Crystal & Symmetry & Case & Theory & Remark & Calculated band gap Eg [eV] \\
\hline
rhombohedral La5As4Bi & R-3m, rhombohedral & - & HSE06 hybrid DFT & - & 0.0 \\
NbInS2 & - & (11-20) film, about 8 Å thick, with Ta for the outermost Nb & HSE06 hybrid DFT & - & 0.0 \\
VMo6 & R-3m & (10-11) surface, 11.2 Å film & HSE06 hybrid DFT & - & 0.0 \\
trigonal LiRhSe2 & P-3m1, trigonal & - & AM05 & - & 0.5 \\
tetragonal NaLiSeO4(100) & I-4, tetragonal & 10.5 Å thick film & HSE06 hybrid DFT & - & 5.9 \\
monoclinic WMo2ReSe8 & Pm, monoclinic & nanosheet, number of layers: 2 & r2SCAN+D3(BJ) & - & 0.0 \\
tetragonal MgHfZrZn(110) & P4mm, tetragonal & 8.7 Å thick film & BLYP & - & 0.0 \\
trigonal Rh2In3 & P-3m1, trigonal & - & HSEsol & - & 0.0 \\
trigonal Li3CeSb2 & P-3m1, trigonal & - & HISS & - & 0.4 \\
V5Pt4Ni & P4/mmm & - & r2SCAN meta-GGA & - & 0.0 \\
Ag2Cu3F8 & C2/m & (110) surface, 15.3 Å film & HSE12s & doubtful: the cells may differ in a second way, such as a distortion that only some of them made, so their differences needn't come from the stated change & 4.2 \\
MgTi2Ir2 & P4/mbm & (101) surface, 10.9 Å film & DFT (PBEsol) & - & 0.0 \\
trigonal MgSc2SnO6(10-10) & P-3m1, trigonal & 11.6 Å thick film & mBEEF & - & 1.8 \\
hexagonal TaCrAlC(10-10) & P63mc, hexagonal & 10.3 Å thick film & PBEsol+DMFT & - & 0.0 \\
CdZn2S2Se & R3m & (11-20) surface, 3.9 Å film & GW (G0W0@PBEsol) & - & 4.7 \\
tetragonal CaNi2Ga2 & P4/nmm, tetragonal & - & rev-vdW-DF2 & - & 0.0 \\
hexagonal Hf2Si(10-10) & P-62m, hexagonal & 6.3 Å thick film & r2SCAN+SOC & - & 0.0 \\
monoclinic Ti8Al3Ga3 & C2/m, monoclinic & - & DFT (PBEsol) & - & 0.0 \\
monoclinic ZrSnSe4 & C2/m, monoclinic & nanosheet, number of layers: 2 & r2SCAN+D3(BJ) & - & 0.0 \\
La2Rh2Zn & C2/c & (001) surface, 3.8 Å film & PBEsol+DMFT & - & 0.0 \\
hexagonal Ca3NiAl3Si2(10-10) & P-62m, hexagonal & 11.8 Å thick film & HSE06 hybrid DFT & - & 0.0 \\
Bi2AsS2 & C2/m & (010) surface, 6.1 Å film & DFT (PBEsol) & - & 0.4 \\
cubic Cs2LuAgF6 & Fm-3m, cubic & - & HSE06 hybrid DFT & - & 5.2 \\
Mg2Al3GaGe2N8 & Cm & - & r2SCAN meta-GGA & - & 1.2 \\